Calculations on a Si dangling bond (backed by two O and one Si) near the interface of SiO2 on Si(110) (1.4 Å into the amorphous SiO2 from interface 1, total charge 0, reaction: Si-H → bare Si + H in a nearby bond) with r²SCAN + transition-state theory with a kT/h prefactor (remark: one path at one site in one model; the bonds that change differ from those named; a lower spin state wasn't relaxed; the same calculation in HSE06 missed its lab check) yield a common logarithm of the forward rate coefficient in s⁻¹, with zero-point correction, at 125 °C of -25.1, a common logarithm of the forward rate coefficient in s⁻¹, with zero-point correction, at 400 °C of -9.4, a log10 of the ZPE-corrected reverse rate constant in s⁻¹ at 125 °C of 6.7 and a log10 of the ZPE-corrected reverse rate constant in s⁻¹ at 400 °C of 9.4. With HSE06 + transition-state theory with a kT/h prefactor, we obtain for O vacancy close to the Si(001)/Si$_{4}$O$_{5}$N$_{2}$ interface (0.3 Å into the amorphous Si4O5N2 from interface 1, total charge 0, reaction: Si-Si + HF → Si-F + H-Si) (remark: one path at one site in one model; the reactants have a lower arrangement; not checked against measurements) a common logarithm of the forward rate coefficient in s⁻¹, with zero-point correction, at 125 °C of 8.3 and a common logarithm of the forward rate coefficient in s⁻¹, with zero-point correction, at 400 °C of 10.4. Calculations on a Si dangling bond (backed by two O and one Ge) near the interface of SiO2 on Ge(001) (1.1 Å into the amorphous SiO2 from interface 2, total charge +1, reaction: Si-H + H in a bond of the channel → bare Si + H2) with HISS + transition-state theory with a kT/h prefactor (remark: one path at one site in one model; the bonds that change differ from those named; more than one step, with one saddle converged; the same calculation in HSE06 missed its lab check) yield a common logarithm of the forward rate coefficient in s⁻¹, with zero-point correction, at 125 °C of -13.5, a common logarithm of the forward rate coefficient in s⁻¹, with zero-point correction, at 400 °C of -2.5, a log10 of the ZPE-corrected reverse rate constant in s⁻¹ at 125 °C of -18.3 and a log10 of the ZPE-corrected reverse rate constant in s⁻¹ at 400 °C of -5.3. With RPBE + transition-state theory with a kT/h prefactor, we obtain for a Si dangling bond (backed by two Ge and one Si) near the interface of HfO2/SiO2 on Si0.75Ge0.25(001) strained to Si (0.6 Å into the Si0.75Ge0.25 from interface 4, the lower (001) face of Si0.75Ge0.25 against SiO2, total charge 0, reaction: Si-H → bare Si + H in a nearby bond) (remark: one path at one site in one model; the same calculation in HSE06 missed its lab check) a common logarithm of the forward rate coefficient in s⁻¹, with zero-point correction, at 125 °C of -15.2, a common logarithm of the forward rate coefficient in s⁻¹, with zero-point correction, at 400 °C of -3.5, a log10 of the ZPE-corrected reverse rate constant in s⁻¹ at 125 °C of 4.3 and a log10 of the ZPE-corrected reverse rate constant in s⁻¹ at 400 °C of 8.0. With r²SCAN + transition-state theory with a kT/h prefactor, we obtain for a C dangling bond (backed by three Si, a C adatom over a second-layer C) near the interface of SiO2 on the polar faces of 4H-SiC (0.5 Å into the amorphous SiO2 from interface 1, the Si face, (0001), of 4H-SiC against SiO2, total charge 0, reaction: C• + H2 → C-H + H) (remark: one path at one site in one model; the released atom ends up bonded, not free; the same calculation in HSE06 missed its lab check) a common logarithm of the forward rate coefficient in s⁻¹, with zero-point correction, at 125 °C of 7.0, a common logarithm of the forward rate coefficient in s⁻¹, with zero-point correction, at 400 °C of 9.6, a log10 of the ZPE-corrected reverse rate constant in s⁻¹ at 125 °C of -18.5 and a log10 of the ZPE-corrected reverse rate constant in s⁻¹ at 400 °C of -5.4. Calculations on near-interface regular Ge-Ge bond in GeO$_{2}$ on Ge(001) (1.1 Å into the Ge from interface 1, total charge 0, reaction: Ge-Ge + H2O → Ge-OH + H-Ge) with r²SCAN+rVV10 + transition-state theory with a kT/h prefactor (remark: one path at one site in one model; an end point may not be fully relaxed; not checked against measurements) yield a common logarithm of the forward rate coefficient in s⁻¹, with zero-point correction, at 125 °C of -16.2, a common logarithm of the forward rate coefficient in s⁻¹, with zero-point correction, at 400 °C of -4.1, a log10 of the ZPE-corrected reverse rate constant in s⁻¹ at 125 °C of 1.6 and a log10 of the ZPE-corrected reverse rate constant in s⁻¹ at 400 °C of 6.4. Calculations on DB_As (back bonds to 2 Ga + 1 Al) near the Al$_{2}$O$_{3}$/GaAs interface on the As-terminated (001) face of GaAs (1.0 Å into the GaAs from interface 2, the lower As-terminated (001) face of GaAs against Al2O3, total charge 0, reaction: among the atoms of As• + HF, a step that breaks As-H and Al-F and forms As-H and Al-F) with r²SCAN+rVV10 + transition-state theory with a kT/h prefactor (remark: one path at one site in one model; a more direct path may be much lower; an end point may not be fully relaxed; more than one step, with one saddle converged; not checked against measurements) yield a common logarithm of the forward rate coefficient in s⁻¹, with zero-point correction, at 125 °C of -12.0, a common logarithm of the forward rate coefficient in s⁻¹, with zero-point correction, at 400 °C of -1.6, a log10 of the ZPE-corrected reverse rate constant in s⁻¹ at 125 °C of 2.2 and a log10 of the ZPE-corrected reverse rate constant in s⁻¹ at 400 °C of 6.8. With RPBE + transition-state theory with a kT/h prefactor, we obtain for a defect-free In–O bond near the amorphous Al$_{2}$O$_{3}$/bixbyite In$_{2}$O$_{3}$(001) heterointerface (0.6 Å into the bixbyite In2O3 from interface 2, total charge 0, reaction: In-O + H2 → In-H + H-O) (remark: one path at one site in one model; not checked against measurements) a common logarithm of the forward rate coefficient in s⁻¹, with zero-point correction, at 125 °C of -4.7 and a common logarithm of the forward rate coefficient in s⁻¹, with zero-point correction, at 400 °C of 2.8. Calculations on an O vacancy near the interface of amorphous SiO2 on amorphous InGaZnO4 (model 2) (5.4 Å into the amorphous SiO2 from interface 1, total charge +1, reaction: Si-H-Si → Si-Si + H on a nearby anion) with HSE06 + transition-state theory with a kT/h prefactor (remark: one path at one site in one model; not checked against measurements) yield a common logarithm of the forward rate coefficient in s⁻¹, with zero-point correction, at 125 °C of -13.3 and a common logarithm of the forward rate coefficient in s⁻¹, with zero-point correction, at 400 °C of -2.4. With HISS + transition-state theory with a kT/h prefactor, we obtain for the nitrogen vacancy (V_N) close to the interface of single-layer MoS$_{2}$ with h-BN (1.8 Å into the h-BN from interface 1, total charge +2, reaction: H in the N vacancy → the vacancy + H on a nearby anion) (remark: one path at one site in one model; more than one step, with one saddle converged; not checked against measurements) a common logarithm of the forward rate coefficient in s⁻¹, with zero-point correction, at 125 °C of -7.9, a common logarithm of the forward rate coefficient in s⁻¹, with zero-point correction, at 400 °C of 0.8, a log10 of the ZPE-corrected reverse rate constant in s⁻¹ at 125 °C of 4.0 and a log10 of the ZPE-corrected reverse rate constant in s⁻¹ at 400 °C of 7.9. With r²SCAN + transition-state theory with a kT/h prefactor, we obtain for a Si dangling bond (backed by three Si, a centre of the Pb family) near the interface of SiO$_{2}$ on Si$_{0.75}$Ge$_{0.25}$(110) coherently strained to Si (0.9 Å into the Si0.75Ge0.25 from interface 1, total charge 0, reaction: Si• + HF → Si-F + H) (remark: one path at one site in one model; the released atom ends up bonded, not free; not checked against measurements) a common logarithm of the forward rate coefficient in s⁻¹, with zero-point correction, at 125 °C of 2.9, a common logarithm of the forward rate coefficient in s⁻¹, with zero-point correction, at 400 °C of 7.2, a log10 of the ZPE-corrected reverse rate constant in s⁻¹ at 125 °C of -1.1 and a log10 of the ZPE-corrected reverse rate constant in s⁻¹ at 400 °C of 4.8. With HISS + transition-state theory with a kT/h prefactor, we obtain for intact Hf–O bond near the amorphous HfO$_{2}$/amorphous InGaZnO$_{4}$ interface (1.5 Å into the amorphous HfO2 from interface 2, total charge 0, reaction: Hf-O + H2 → Hf-H + H-O) (remark: one path at one site in one model; an end point may not be fully relaxed; not checked against measurements) a common logarithm of the forward rate coefficient in s⁻¹, with zero-point correction, at 125 °C of 3.6, a common logarithm of the forward rate coefficient in s⁻¹, with zero-point correction, at 400 °C of 7.6, a log10 of the ZPE-corrected reverse rate constant in s⁻¹ at 125 °C of 9.6 and a log10 of the ZPE-corrected reverse rate constant in s⁻¹ at 400 °C of 11.2. With LC-ωPBE + transition-state theory with a kT/h prefactor, we obtain for trivalent Si center back-bonded to two Si atoms and one O atom near the Si(001)/HfSiO$_{4}$ interface (0.6 Å into the Si from interface 2, the lower (001) face of Si against HfSiO4, total charge 0, reaction: Si• + H2 → Si-H + H) (remark: one path at one site in one model; the released atom ends up bonded, not free; the same calculation in HSE06 missed its lab check) a common logarithm of the forward rate coefficient in s⁻¹, with zero-point correction, at 125 °C of 0.7, a common logarithm of the forward rate coefficient in s⁻¹, with zero-point correction, at 400 °C of 5.9, a log10 of the ZPE-corrected reverse rate constant in s⁻¹ at 125 °C of -6.0 and a log10 of the ZPE-corrected reverse rate constant in s⁻¹ at 400 °C of 1.9. Calculations on a regular Si-Si bond near the interface of SiO2 on relaxed Si0.25Ge0.75(001) (0.7 Å into the Si0.25Ge0.75 from interface 2, total charge 0, reaction: Si-Si + H2 → Si-H + H-Si) with HISS + transition-state theory with a kT/h prefactor (remark: one path at one site in one model; a route with other bond changes is lower; not checked against measurements) yield a common logarithm of the forward rate coefficient in s⁻¹, with zero-point correction, at 125 °C of -9.4, a common logarithm of the forward rate coefficient in s⁻¹, with zero-point correction, at 400 °C of -0.1, a log10 of the ZPE-corrected reverse rate constant in s⁻¹ at 125 °C of -14.2 and a log10 of the ZPE-corrected reverse rate constant in s⁻¹ at 400 °C of -2.9. Calculations on an ordinary bond between two Si atoms near the boundary between SiO$_{2}$ and Si$_{0.5}$Ge$_{0.5}$(001) epitaxially strained to Si (1.6 Å into the Si0.5Ge0.5 from interface 1, total charge 0, reaction: among the atoms of Si-Si + H2O, a step that breaks Si-Si and O-H and forms Si-O, Si-H and Si-O) with HISS + transition-state theory with a kT/h prefactor (remark: one path at one site in one model; a more direct path may be much lower; not checked against measurements) yield a common logarithm of the forward rate coefficient in s⁻¹, with zero-point correction, at 125 °C of -20.1, a common logarithm of the forward rate coefficient in s⁻¹, with zero-point correction, at 400 °C of -6.4, a log10 of the ZPE-corrected reverse rate constant in s⁻¹ at 125 °C of -17.2 and a log10 of the ZPE-corrected reverse rate constant in s⁻¹ at 400 °C of -4.7. With r²SCAN + transition-state theory with a kT/h prefactor, we obtain for a-HfO$_{2}$/a-In$_{2}$O$_{3}$ interface with a nearby oxygen vacancy (2.4 Å into the amorphous In2O3 from interface 1, total charge +2, reaction: H in the O vacancy + H on a nearby anion → the vacancy + H2) (remark: one path at one site in one model; may include a change elsewhere in the stack; the reactants have a lower arrangement; not checked against measurements) a common logarithm of the forward rate coefficient in s⁻¹, with zero-point correction, at 125 °C of -0.9 and a common logarithm of the forward rate coefficient in s⁻¹, with zero-point correction, at 400 °C of 5.0.